{"formula": "wurtzite Al₀.₆₇Sc₀.₃₃N doped with Ge (12.5% of cation sites), charge-compensated by cation vacancies (4.17% of cation sites)", "case": "stress-free, single Al₂₄Sc₁₆Ge₆N₄₈ special quasirandom structure, collective polarization reversal through the hexagonal-BN-like intermediate", "xc": "r²SCAN+rVV10", "mean anion displacement relative to the cations [angstrom]": 1.018, "average effective charge carried by an anion during switching [e]": -3.07}
{"formula": "InGaZnO₄ in the amorphous phase", "case": "O atom (bonded to 2 In and 1 Ga at 1.90 to 2.12 Å), no defects, quench #4", "xc": "r2SCAN", "remark": "such values missed their lab check; a learned potential made the glass", "C_Q (e²qQ/h) of ¹⁷O [MHz]": 5.27, "quadrupolar asymmetry parameter ηQ": 0.59}
{"formula": "gaseous BH3(OMe2)", "case": "name: (dimethyl ether)trihydridoboron", "xc": "binary-encounter-Bethe (BEB) theory on Hartree-Fock orbitals with an ωB97M-V threshold", "remark": "not checked against measurements", "Maxwell-averaged electron ionisation rate coefficient ⟨σv⟩ at Te = 2 eV [m³/s]": 1.7e-16, "Maxwell-averaged electron ionisation rate coefficient ⟨σv⟩ at Te = 3 eV [m³/s]": 1.6e-15, "Maxwell-averaged electron ionisation rate coefficient ⟨σv⟩ at Te = 5 eV [m³/s]": 1.1e-14, "Maxwell-averaged electron ionisation rate coefficient ⟨σv⟩ at Te = 10 eV [m³/s]": 6.4e-14}
{"formula": "Mn/1H-MoSe₂ monolayer with one upper-face Se monovacancy (one Mn atom, no substrate)", "xc": "r²SCAN+rVV10", "remark": "this method missed its lab check", "binding energy at the global-minimum site with respect to the free atom, positive if bound [eV]": 3.53, "energy of the transition state for crossing the sheet, with the free atom as zero [eV]": -0.22, "E_f at the lowest-energy site (μ_Mn = bulk Mn) [eV]": -0.08, "energy relative to bulk Mn at the transition state for passing through [eV]": 3.23, "energy change from an adatom on the pristine sheet to the most stable site [eV]": -2.65, "energy change from an adatom on the pristine sheet to the transition state for crossing the sheet [eV]": 0.66}
{"formula": "HCO(ads) → CH(ads) + O(ads) on the Mo(110) surface", "xc": "r²SCAN+rVV10//rev-vdW-DF2", "remark": "the same calculation in rev-vdW-DF2 missed its lab check", "forward activation barrier from the adsorbed reactant [eV]": 0.29}
{"formula": "H-covered 4H-SiC(112̄0)", "case": "reaction SiHCl(g) + H* → SiH2Cl* (insertion in a surface bond) at a surface Si atom, 1.07 nm² simulation cell", "xc": "transition-state theory on RPBE//r²SCAN+rVV10", "remark": "not checked against measurements", "log rate (base 10, s⁻¹ per free site) with the gas at 1 Torr as the initial state, at 1100 °C": 0.4, "log rate (base 10, s⁻¹ per free site) with the gas at 1 Torr as the initial state, at 1350 °C": 0.7, "log rate (base 10, s⁻¹ per free site) with the gas at 1 Torr as the initial state, at 1600 °C": 0.9}
{"formula": "gas-phase reaction Ru(PF3)4 → Ru(PF3)3 + PF3", "xc": "a collision-limit estimate on ωB97M(2)//PBE0-D3(BJ)", "remark": "not checked against measurements; a ground state's spin is unsure", "upper limit of log10 k∞ (k∞ in s⁻¹) at 200 °C": -1.6, "upper limit of log10 k∞ (k∞ in s⁻¹) at 300 °C": 2.0, "upper limit of log10 k∞ (k∞ in s⁻¹) at 400 °C": 4.6}
{"formula": "clean TiN(100)", "case": "reaction MoCp2H2 → C10H11Mo* + H* (by C-H scission, with the H going to the surface's N; MoCp2H2 = bis(cyclopentadienyl)dihydridomolybdenum), 1.16 nm² periodic slab, gas held at 10 Pa", "xc": "transition-state theory on rev-vdW-DF2//r²SCAN+rVV10", "remark": "this method missed its lab check on sticking probabilities; a higher saddle may lie on the way; crowded by its periodic images; the adsorbed molecule has a nearly broken bond; the product can fall back, so it assumes a further step that takes 1 s; with estimated vibrations", "log10 of the net rate per site in s⁻¹ at 150 °C, for this reaction in the absence of competing ones": -12.4, "log10 of the net rate per site in s⁻¹ at 250 °C, for this reaction in the absence of competing ones": -9.9, "log10 of the net rate per site in s⁻¹ at 350 °C, for this reaction in the absence of competing ones": -8.3, "log10 of the net rate per site in s⁻¹ at 450 °C, for this reaction in the absence of competing ones": -8.3}
{"formula": "gas-phase dissociation RhCp(CO)2⁺ → Rh(CO)2⁺ + Cp", "xc": "ωB97M-V//ωB97X-D3(BJ)", "remark": "not checked against measurements; a ground state's spin is unsure", "dissociation energy at 0 K [eV]": 4.11}
{"formula": "perovskite-type BaTiO₃ in which tin replaces 5 of the titanium atoms in 8 formula units", "case": "one quasi-random cell, stress-free, space group Amm2, pseudocubic axes a ≤ b ≤ c", "xc": "LDA", "remark": "not checked against measurements", "lattice parameter along the a axis [angstrom]": 4.019, "cell length b [angstrom]": 4.047, "unit-cell dimension c [angstrom]": 4.047, "V per formula unit [Å³]": 65.81, "average bond angle at the anions bridging octahedra [degrees]": 177.4}
{"formula": "wurtzite Al₀.₈₆Sc₀.₁₄N(0001) capacitor with Ru(0001) electrodes under short-circuit boundary conditions", "case": "ordered-alloy slab of 8 cation planes, minority cations forming zigzag chains, hcp Ru strained to be commensurate with the slab, abrupt single-domain approximation", "xc": "RPBE on r²SCAN+rVV10 geometries", "remark": "the same calculation in r2SCAN+rVV10 missed its lab check; includes any change in the interface's bonding", "ΔφBn on switching P from pointing toward the electrode to pointing away from it [eV]": -0.32}
{"formula": "bare Cu(111)", "case": "(cyclopentadienyl)tris(dimethylamido)hafnium adsorbed on a full inhibitor layer of acetylacetone (enol) (bound by Hacac → C5H7O2* + ½ H2; 2.7 per nm²), 1.48 nm² cell", "xc": "r²SCAN+rVV10", "remark": "not checked against measurements; the inhibitors move aside, over an unknown barrier", "molecular E_ads, negative for exothermic adsorption [eV]": -0.71}